crystal; system; method; remark; result
clean monoclinic HfO2(-111) surface; "Cl atom (in Cl3Ti; bonded to Ti) of the adsorbed product of the step TiCl3* → TiCl2* + Cl* (earlier: TiCl4 dissociates at its bond to Cl), 0.76 nm⁻² coverage"; PBEsol ΔSCF on r2SCAN+rVV10 geometries; "not checked against measurements; the product may have lower forms"; Cl 2p3/2 XPS chemical shift referenced to the Cl atom bonded to Ti in the free TiCl4 molecule -2.04 eV
clean anatase TiO2(101) surface; Cl atom (bonded to Cl, and to Ti of the surface) of intact adsorbed Cl2, 0.86 nm⁻² coverage; PBEsol ΔSCF on r2SCAN+rVV10 geometries; "not checked against measurements; less sure, as electrons probably drifted into a level that the hole pulls down"; Cl 2p3/2 core-level shift (CLS) from Cl bonded to Cl in the free Cl2 molecule -1.23 eV